Calculations on orthorhombic YMn3Ni2 (space group #65) with r2SCAN (remark: metallic, and in good metals electrons carry most of the heat) yield a K/G of 1.77, a longitudinal acoustic velocity of 5.10 km/s, a transverse acoustic velocity of 2.89 km/s, an average sound velocity of 3.22 km/s, a ΘD of 383 K and a minimum lattice contribution to the thermal conductivity of 0.97 W m⁻¹ K⁻¹.
With r2SCAN, we obtain for K2TiF6 (space group P-3m1) a K/G of 1.99, a longitudinal acoustic velocity of 4.29 km/s, a transverse acoustic velocity of 2.35 km/s, an average sound velocity of 2.62 km/s, a ΘD of 321 K and a minimum lattice contribution to the thermal conductivity of 0.85 W m⁻¹ K⁻¹.